First-principles data

Crystal, Case, Theory, Remark, Result
a-In-Ga-O (cation ratio In:Ga = 2:1), "Ga atom (neighbours O at 1.87, 1.89, 1.95 and 1.98 Å; H at 1.93 Å; nearest metal In at 3.03 Å; 1.93 Å from the defect) at an O vacancy holding one H (charge -1; as H on metal; the missing O was bonded to 3 In and 1 Ga; nearest metals In at 1.7 Å, Ga at 2.2 Å, In at 2.2 Å, Ga at 2.5 Å and Ga at 3.5 Å)", r²SCAN, "such values missed their lab check; a learned potential made the glass; metals trap two of the electrons, and in HSE06 such forms are almost never as stable as charge +1", quadrupole coupling C_Q of ⁷¹Ga 10.3 MHz; field-gradient asymmetry η 0.38
polar orthorhombic (Pca21) Hf0.5Zr0.5O2 with Ca on 3.12% of the cation sites and compensating vacancies on 1.56% of the O sites, "(001) film at 0% biaxial strain, one quasi-random Zr16Hf15CaO63 cell", GGA-PBEsol, not checked against measurements, mean static permittivity (at fixed strain) 24.3; static permittivity normal to the film (at fixed strain) 25.6; mean optical permittivity 5.26; static permittivity along the long axis a (at fixed strain) 21.2; static permittivity along b (at fixed strain) 26.1; static permittivity along the polar axis c (at fixed strain) 25.6
a 5-layer stack of WSe2 in AbA BcB CbC AcA CbC stacking, "sites lettered from the bottom, anions in capitals", r2SCAN+rVV10, -, lattice constant (fixed at the lone layer's) 3.303 Å
isolated neutral N–Tc atom pair, "technetium projectile, nitrogen target at rest, energies in the laboratory system, classical scattering by the repulsive branch of the lowest state identified", scalar-relativistic r2SCAN, not checked against measurements, nuclear stopping cross section (at 799 eV) 417 eV Å²; nuclear stopping cross section (at 2397 eV) 788 eV Å²; nuclear stopping cross section (at 7990 eV) 1300 eV Å²; nuclear stopping cross section (at 23970 eV) 1740 eV Å²
YAG (Y3Al5O12), "Ge_Y defect, μ_i = μ_i(pure element) for every species", r2SCAN with HSE06 band edges, not checked against measurements, formation energy with Fermi level in mid gap 8.38 eV; most stable charge with Fermi level in mid gap 1 e
an isolated pair of neutral Rb and Sb atoms, "lowest electronic state found, spin-unrestricted", scalar-relativistic MP2, unlike r2SCAN's, net number of unpaired spins (2.4 Å apart) 0.00
bare TiN(100) slab, "reaction [C4H7O]* + Ru(tmm)(CO)3 → [C4H7O]Ru(tmm)(CO)2* + CO (Ru(tmm)(CO)3 = tricarbonyl(trimethylenemethane)ruthenium) at a full inhibitor layer of butanal (bound by butanal → C4H7O* + ½ H2; 5.6 per nm²), less one molecule per cell,, slab cell with a surface area of 1.78 nm²", rev-vdW-DF2//r2SCAN+rVV10, not checked against measurements, reaction energy (from the separated reactants to the separated products) 2.15 eV
first transition state in the aqueous cleavage of the Si-O bond of Si(OH)-O at a bridgehead of the cage Si(OSiH2O)3SiH (a cluster model of SiO2) by water, "3 further explicit waters, in pure water, associative path; at this point: Si-O forms", ωB97M-V/SMD//B3LYP-D4, -, Si-O Wiberg bond order (bond to the leaving group) 0.65; intrinsic atomic orbital charge on the central Si 1.88 e; intrinsic atomic orbital charge on the leaving O -1.00 e; Si-O Wiberg bond order (forming bond) 0.27
elementary step PO* → O* + P* on the Si-terminated (011) facet of PtSi (indexed in the cell with b < a < c), -, RPBE//rev-vdW-DF2, not checked against measurements; the surface itself rearranges, reaction energy (each species adsorbed separately) 0.68 eV
h-BN, Sn_B defect, r2SCAN+rVV10, -, "unpaired electrons (charge +1) 0.0; unpaired electrons (charge 0) 1; unpaired electrons (charge -1) 0.0; local moment on the Sn atom (charge 0, in its PAW sphere) 0.35 μB"
"ZrO2 (polar orthorhombic, No. 29) doped with Sc and Nb on 12.5% and 12.5% of the cation sites respectively", "fully relaxed Zr24Sc4Nb4O64 supercell, one special quasi-random structure", r2SCAN+rVV10, -, mean Bader charge of Sc 2.13 e; mean Bader charge of Zr 2.69 e; mean Bader charge of Nb 2.88 e; mean Bader charge of O -1.32 e
a free-standing (-111) film of 5 cation layers cut from monoclinic (P21/c) Hf0.5Zr0.5O2, "Hf and Zr in alternate planes, with 2 × (O replaced by NH) on each face per 44 Å² cell", LDA on r2SCAN+rVV10 geometries, not checked against measurements; sensitive to the arrangement of H, magnitude of the difference between its faces' vacuum levels 0.03 eV
OH-covered amorphous InGaZnO4 (6.9 nm⁻²), "etch step *In + *OH + HF(g) → *In-F + H2O(g) (HF turning OH into H2O, with its F going to In), A = 1.16 nm² per surface cell", RPBE//r2SCAN+rVV10, "not checked against measurements; a higher saddle may lie on the way; one patch of a glass that a learned potential made; the saddle covers only a later part of the step; the surface is metastable, as it has a lower form", "activation barrier (from the start of the path) 0.02 eV; transition-state energy (relative to the separated reactants) -0.79 eV; overall barrier (largest rise from any state to a later one, desorption included) 0.34 eV"
"e + SiClBr → Br + SiCl+ + 2e (dissociative ionization, gas phase)", -, B2GP-PLYP-D3(BJ)//ωB97X-D3(BJ), not checked against measurements, thermochemical threshold energy at 0 K 10.97 eV
bare W(100) surface, "one impact of a neutral 15 eV He atom, target at 0 K, bombarded at normal incidence, line of incidence 1.16 and 1.63 Å from two W atoms in the top surface plane, depth zero at the highest host atom, negative on the vacuum side", r2SCAN molecular dynamics, "one trajectory, not a mean", depth of the projectile (at 0.5 fs) -3.32 Å; depth of the projectile (at 2.9 fs) -2.67 Å; depth of the projectile (at 5.3 fs) -2.02 Å; depth of the projectile (at 7.8 fs) -1.37 Å; depth of the projectile (at 10.5 fs) -0.73 Å; depth of the projectile (at 13.9 fs) -0.17 Å
reaction PbOF2(g) + e⁻ → PbOF⁻(g) + F(g), -, PBE0-D3(BJ)//ωB97X-D3(BJ), not checked against measurements, thermochemical threshold energy at 0 K -0.58 eV
SiBr3* → SiBr2* + Br* on the Si-terminated C54-TiSi2(111) surface, -, harmonic transition-state theory on RPBE//rev-vdW-DF2, -, "log10 of the forward rate constant in s⁻¹ (200 °C) 12.0; log10 of the forward rate constant in s⁻¹ (300 °C) 12.1; log10 of the forward rate constant in s⁻¹ (400 °C) 12.2; log10 of the backward rate constant in s⁻¹ (300 °C, per site at unit coverages) 11.0"
gas-phase reaction B(OEt)3 → B(OEt)2 + OEt, -, PBE0-D3(BJ), not checked against measurements, bond dissociation enthalpy at 298 K 535.7 kJ/mol; reaction entropy at 298 K and 1 bar 220 J/(mol K)
"bare CoSi2(111), ending in a Si-Co-Si trilayer", "reacted Co(CO)3(NO) (split into C2CoNO3 (on Co and Si) and CO (on Co)), coverage 0.91 per nm²", r2SCAN on r2SCAN+rVV10 geometries, other products may be lower, work function with the adsorbate 5.23 eV
the reaction cyclo[C(CHCH3)CCHCHCH]* → cyclo[C(CCH3)CCHCHCH]* + H* on Ni/Si-terminated NiSi(111), -, rev-vdW-DF2, this method missed its lab check, activation barrier from the adsorbed reactant 1.15 eV
reaction Rh(hfac)* + O* → Rh* + CF3C(O)2CHC(CF3)O* on Rh(111), hfac: hexafluoroacetylacetonate, rev-vdW-DF2, this method puts whole depositions too far uphill, reaction energy (each species adsorbed separately) 0.90 eV
an isolated pair of neutral Cr and Ag atoms, "lowest electronic state found, relative to the separate atoms", scalar-relativistic ωB97M-V, not checked against measurements, interaction energy (2 Å apart) 0.630 eV; interaction energy (2.2 Å apart) -0.709 eV; interaction energy (2.4 Å apart) -1.229 eV
"the aqueous conversion of [Cu(CHN4)(H2O)2] (T-shaped, singlet, ligand bound by 1 ring N) to [Cu(CHN4)(H2O)] (linear, singlet, ligand bound by 1 ring N)", "balanced by liquid water; ligand, in any protonation state: tetrazolate", ωB97M-V/SMD//B3LYP-D4 with no outer waters, not checked against measurements; a structure keeps a stray imaginary mode, standard Gibbs energy change at 25 °C -6.6 kJ/mol
isolated neutral Ne–Ga atom pair, "lowest-energy state found, with respect to the isolated atoms", scalar-relativistic Hartree-Fock, not checked against measurements, interaction energy (2.8 Å apart) 0.113 eV